Calculated properties

We ran DFT (r2SCAN) on an O atom (bonded to 2 In and 1 Ga; 2.82 Å from the defect) at an O vacancy holding one H (charge -1; as H on metal; the missing O was bonded to 2 In and 1 Ga; nearest metals Ga at 1.6 Å, In at 2.3 Å, Ga at 3.3 Å, In at 3.6 Å and In at 3.7 Å) in amorphous InGaZnO$_{4}$ with a low mass density of 4.75 g cm⁻³ (remark: not checked against measurements; a learned potential made the glass; metals trap two of the electrons, and in HSE06 such forms are almost never as stable as charge +1; without the cell's charged background, about 0.2 eV higher per unit of positive charge; with the core hole its sign may differ) and found that its initial-state contribution to the O 1s binding energy shift from the average over O atoms in the defect-free film is 0.02 eV and its initial-state chemical shift of the O 1s XPS binding energy from the same atom's defect-free value is 0.04 eV.